Calculated properties

| compound | space group | functional | result |
|---|---|---|---|
| monoclinic Sc3Hf2Zr | P21/m, monoclinic | DFT-r2SCAN | electric field gradient Vzz at Zr 5.23 ×10²¹ V/m²; electric field gradient asymmetry η at the zirconium nucleus 0.85; unsigned quadrupole coupling constant (QCC) of Zr 22.2 MHz; maximum zirconium nuclear quadrupole resonance (NQR) frequency 6.03 MHz |
| rhombohedral Cs3NaCe3Te8 | R-3m, rhombohedral | r2SCAN+rVV10 | electric field gradient Vzz at Cs -7.99 ×10²¹ V/m²; electric field gradient asymmetry η at the cesium nucleus 0.80; unsigned quadrupole coupling constant (QCC) of Cs 0.662 MHz; maximum cesium nuclear quadrupole resonance (NQR) frequency 0.132 MHz; electric field gradient Vzz at Na 0.173 ×10²¹ V/m²; electric field gradient asymmetry η at the sodium nucleus 0.00 |
| ZnInF3 | Pm-3m | DFT-r2SCAN | electric field gradient Vzz at Zn 0.00 ×10²¹ V/m²; electric field gradient Vzz at In 0.00 ×10²¹ V/m²; electric field gradient Vzz at F 9.15 ×10²¹ V/m²; electric field gradient asymmetry η at the fluorine nucleus 0.00 |
| orthorhombic scandium tungstate | - | DFT-r2SCAN | electric field gradient Vzz at Sc 0.46 ×10²¹ V/m²; electric field gradient asymmetry η at the scandium nucleus 0.29; unsigned quadrupole coupling constant (QCC) of Sc 2.45 MHz; maximum scandium nuclear quadrupole resonance (NQR) frequency 0.520 MHz |
| Mg5PdAu2Sn2 | P4/mbm | DFT-r2SCAN | electric field gradient Vzz at Pd -7.91 ×10²¹ V/m²; electric field gradient asymmetry η at the palladium nucleus 0.00; unsigned quadrupole coupling constant (QCC) of Pd 126 MHz; maximum palladium nuclear quadrupole resonance (NQR) frequency 37.9 MHz |
| RhPtZn4Si2 | P-6m2 | DFT-r2SCAN | electric field gradient Vzz at Rh 3.81 ×10²¹ V/m²; electric field gradient asymmetry η at the rhodium nucleus 0.00 |
| monoclinic Na2BaCeSe4 | P2/m, monoclinic | r2SCAN+rVV10 | electric field gradient Vzz at Ba -6.87 ×10²¹ V/m²; electric field gradient asymmetry η at the barium nucleus 0.93; unsigned quadrupole coupling constant (QCC) of Ba 39.2 MHz; maximum barium nuclear quadrupole resonance (NQR) frequency 22.2 MHz |
| CuGaAl2 | P4/mmm | DFT-r2SCAN | electric field gradient Vzz at Cu 0.14 ×10²¹ V/m²; electric field gradient asymmetry η at the copper nucleus 0.00; unsigned quadrupole coupling constant (QCC) of Cu 0.726 MHz; maximum copper nuclear quadrupole resonance (NQR) frequency 0.363 MHz; electric field gradient Vzz at Al 0.55 ×10²¹ V/m²; electric field gradient asymmetry η at the aluminum nucleus 0.00 |
| triclinic CaNi2O4 | P-1, triclinic | r2SCAN+U | electric field gradient Vzz at Ca -4.32 ×10²¹ V/m²; electric field gradient asymmetry η at the calcium nucleus 0.25; unsigned quadrupole coupling constant (QCC) of Ca 4.26 MHz; maximum calcium nuclear quadrupole resonance (NQR) frequency 0.908 MHz; electric field gradient Vzz at Ni -2.58 ×10²¹ V/m²; electric field gradient asymmetry η at the nickel nucleus 0.75 |
| trigonal NbWMo | P3m1, trigonal | DFT-r2SCAN | electric field gradient Vzz at Mo 0.00 ×10²¹ V/m² |
| tetragonal Sr2Mg5Ga3 | P-4m2, tetragonal | DFT-r2SCAN | electric field gradient Vzz at Sr 3.14 ×10²¹ V/m²; electric field gradient asymmetry η at the strontium nucleus 0.77; unsigned quadrupole coupling constant (QCC) of Sr 23.2 MHz; maximum strontium nuclear quadrupole resonance (NQR) frequency 3.67 MHz |
| monoclinic Ta4Nb2Ga3C3 | C2/c, monoclinic | DFT-r2SCAN | electric field gradient Vzz at Nb 3.55 ×10²¹ V/m²; electric field gradient asymmetry η at the niobium nucleus 0.10; unsigned quadrupole coupling constant (QCC) of Nb 27.5 MHz; maximum niobium nuclear quadrupole resonance (NQR) frequency 4.57 MHz |